{"formula": "lithium- and zirconium-codoped wurtzite GaN, with 2.08% and 4.17% of cation sites occupied, respectively", "case": "σ = 0, Ga45Zr2LiN48 SQS (one configuration), homogeneous P reversal, wurtzite → h-BN-like → inverted wurtzite", "xc": "DFT-r2SCAN", "remark": "not checked against measurements", "polarisation switching barrier [meV per formula unit]": 417.4, "energy of the switched state referenced to the as-built state, dopants staying on the same sites [meV per formula unit]": -1.2, "spontaneous polarization Ps (half the switched charge along c) [μC cm⁻²]": 130.8}
{"formula": "gaseous Ti(O)H", "case": "name: hydridooxotitanium", "xc": "ωB97X-D3(BJ)", "energy of zero-point vibrations [eV]": 0.188}
{"formula": "tetragonal P42/nmc phase of Hf0.5Zr0.5O2 with Ge on 6.25% of the cation sublattice and charge-uncompensated vacancies on 1.56% of the O sublattice", "case": "σ = 0, single SQS configuration, Hf15Zr15Ge2O63", "xc": "DFT-HSE06", "remark": "the same calculation in r2SCAN+rVV10 missed its lab check; the tetragonal cell is distorted, and is tetragonal only on average; functionals disagree widely", "mean static relative permittivity at constant strain": 27.3, "minimum principal value of the static relative permittivity tensor at fixed strain": 19.6, "intermediate principal static dielectric constant (strain-clamped)": 31.0, "largest principal static dielectric constant at fixed strain": 31.2}
{"formula": "isolated neutral Na–Ba atom pair", "case": "most stable electronic state found, E = 0 for the dissociated atoms", "xc": "scalar-relativistic CCSD(T)", "remark": "not checked against measurements; less sure, as one determinant describes the pair poorly", "pair interaction energy at an interatomic distance of 2 Å [eV]": 5.049, "pair interaction energy at an interatomic distance of 2.2 Å [eV]": 3.125, "pair interaction energy at an interatomic distance of 2.4 Å [eV]": 2.059, "pair interaction energy at an interatomic distance of 2.6 Å [eV]": 1.416}
{"formula": "amorphous oxide of In and Zn in the atomic ratio 1:1", "case": "H atom (neighbours In at 1.81 Å (which has 4 O); nearest O at 2.62 and 2.73 Å) at interstitial H (charge -1; as H on metal; nearest metals In at 1.8 Å, Zn at 2.3 Å, Zn at 2.6 Å, Zn at 2.7 Å and In at 3.2 Å)", "xc": "DFT-r2SCAN", "remark": "such values missed their lab check, which had only other elements; a learned potential made the glass; usually not the lowest form at this charge", "C_Q (e²qQ/h) of ²H [MHz]": 0.045, "EFG asymmetry parameter η": 0.12}
{"formula": "gas-phase dissociation RhMeF2⁻ → RhF2⁻ + CH3", "xc": "ωB97M-V//ωB97X-D3(BJ)", "remark": "not checked against measurements", "0 K dissociation energy [eV]": 2.00}
{"formula": "gas-phase ion-pair formation e⁻ + Si(allyl)Me3 → SiMe3⁺ + allyl⁻ + e⁻", "xc": "ωB97M-V//ωB97X-D3(BJ)", "remark": "not checked against measurements", "thermodynamic threshold energy at 0 K [eV]": 8.91}
{"formula": "tungsten at the coincidence-lattice interface of rhodium (111) with the (0001) face of β-phase Si3N4", "case": "on the most open Rh position, 1 solute per 1.56 nm², 25:3 surface-cell ratio, 30° in-plane rotation, Si3N4 under 2% and 2% strain", "xc": "DFT-r2SCAN", "remark": "not checked against measurements; an idealized interface, with no sites tried inside the Si3N4", "solute binding energy relative to a substitutional site in bulk Rh, negative if bound [eV]": 0.61}
{"formula": "Si", "case": "substitutional Mn atom, ground-state configuration in each charge state", "xc": "DFT-r2SCAN", "trace of the relaxation volume tensor for q = -2, EF at the VBM [Å3]": 4.7, "ΔV_rel (q = -2, EF = EC) [Å3]": 10.3, "slope of defect formation energy vs. (001) biaxial tensile strain, charge state -2, Fermi level at VBM [meV/%]": -36, "linear coefficient of E_f(ε) for uniaxial stress in the [110] direction, ε > 0 in tension, charge state -2, εF at the VBM [meV/%]": -17}
{"formula": "TiN", "sg": "Fm-3m, no. 225", "case": "freestanding 1.2 nm thick membrane with (110) surface orientation, made, number of atomic layers N = 8", "xc": "DFT-r2SCAN", "remark": "this method missed its lab check on elements' work functions", "work function [eV]": 3.04}
{"formula": "reaction MoF6(g) + 7/2 SiH4(g) → MoSi2(s) + 3/2 SiF4(g) + 7 H2(g)", "xc": "ωB97M(2) with measured sublimation enthalpies and rev-vdW-DF2's formation energy of the solid", "remark": "the same calculation in ωB97M-V missed its lab check", "reaction enthalpy at 298 K [eV]": -10.00}
{"formula": "vapor-phase elimination of atomic F from CoF(OH) to give Co(OH)", "xc": "CCSD(T)//ωB97X-D3(BJ)", "remark": "not checked against measurements", "D_0 [eV]": 5.49}